| Formula | System | Theory | Remark | Si(attacked)–O(leaving) distance [angstrom] | Si–H attack distance (target atom to the attacking atom of the molecule) [angstrom] | H(attacking)–H(transferred) distance [angstrom] | Interatomic distance between the departing O and the migrating H [angstrom] |
|---|---|---|---|---|---|---|---|
| normal-density amorphous SiO2 generated by bond switching | reaction Si-O + H2 → Si-H + H-O of one molecule with one Si-O bond, post-reaction structure for a 1.61 Å scissile bond chosen as representative, where the attacked silicon had 4 O ligands and the leaving oxygen bound 2 Si at 146° to the bond | r2SCAN+rVV10 | the glass is a bond-switching model | 2.34 | 1.46 | 3.14 | 0.97 |